{"compound": "amorphous InGaZnO4", "system": "In atom (bonded to 6 O; 3.94 Å from the defect) at an O vacancy holding one H (charge -1; as H on metal; the missing O was bonded to 1 In, 1 Ga and 1 Zn; nearest metals Ga at 1.8 Å, Zn at 2.1 Å, In at 2.6 Å, Zn at 2.7 Å and Zn at 3.3 Å)", "method": "HSE06 on r²SCAN geometries", "remark": "such values missed their lab check, which had only other elements; a learned potential made the glass; it may ionize in a larger cell; metals trap two of the electrons, and in HSE06 such forms are almost never as stable as charge +1; includes a lasting rearrangement of the glass; the sign means little, as η is near 1", "nuclear quadrupole interaction constant C_Q(¹¹⁵In) [MHz]": -224}